Simulation summary

CoPtNi2Si4 in P21/m, (100) surface, 7.7 Å film / LDA (remark: doubtful: it includes the strain energy of another functional's geometry) / surface formation energy 2.01 J/m2
CuO(101) surface in P4₂/mmc, 7.7 Å film / PBE+D3(BJ) (remark: doubtful: it includes the strain energy of another functional's geometry) / surface formation energy 0.99 J/m2
vacancy-ordered double perovskite WRb₂Cl₆(111) surface in Fm3̄m, 5.7 Å film / PBEsol / surface formation energy 0.08 J/m2
MoN(101̄0) surface in P6₃/mmc, 7.4 Å film / r2SCAN (remark: doubtful: it includes the strain energy of another functional's geometry) / surface formation energy 2.29 J/m2
Ti₂ZrN₃(110) surface in I4/mmm, 4.4 Å film / LDA (remark: doubtful: it includes the strain energy of another functional's geometry) / surface formation energy 1.78 J/m2
MoHfN₂(112̄0) surface in P6̄m2, 5.4 Å film / PBE (remark: doubtful: it includes the strain energy of another functional's geometry) / surface formation energy 0.92 J/m2
AgCu2Cl3 in I-4m2, (100) surface, 3.8 Å film / PBEsol / surface formation energy 0.11 J/m2
B1 SrO(001) surface, 10.4 Å film / SevenNet-0 (machine-learned potential) / surface formation energy 0.45 J/m2
AlInSc₂N₄(112̄0) surface in R3̄m, 4.7 Å film / LDA (remark: doubtful: it includes the strain energy of another functional's geometry) / surface formation energy 2.89 J/m2
NiPtGeSi(010) surface in Pmc2₁, 5.9 Å film / PBEsol / surface formation energy 1.97 J/m2
rocksalt LaSe(110) surface in Fm3̄m, 10.6 Å film / MACE-MPA-0 (machine-learned potential) / surface formation energy 0.84 J/m2
anti-CdI2-type Ag₂F(112̄0) surface, 6.1 Å film / PET-MAD-S 1.6 (machine-learned potential) / surface formation energy 0.78 J/m2
Hf₃CN₂(010) surface in Immm, 4.6 Å film / revPBE (remark: doubtful: it includes the strain energy of another functional's geometry) / surface formation energy 1.52 J/m2
AlScO₃(112̄0) surface in R3c, 7.6 Å film / PBE / surface formation energy 1.42 J/m2
TiZrHfN₃(010) surface in Imm2, 6.7 Å film / r2SCAN (remark: doubtful: it includes the strain energy of another functional's geometry) / surface formation energy 1.50 J/m2
MgCu2O3 in Pmmn, (100) surface, 8.1 Å film / PBE / surface formation energy 0.69 J/m2